First-principles data

hexagonal cadmium(II) selenide, Cd-site Re (ReCd) by DD-RSH-CAM -> nearest-neighbour Re–Se distance, charge state +3 2.35 Å, off-centre displacement of the Re atom at charge +3 0.02 Å, nearest-neighbour Re–Se distance, charge state +2 2.37 Å, off-centre displacement of the Re atom at charge +2 0.01 Å, nearest-neighbour Re–Se distance, charge state +1 2.49 Å, off-centre displacement of the Re atom at charge +1 0.03 Å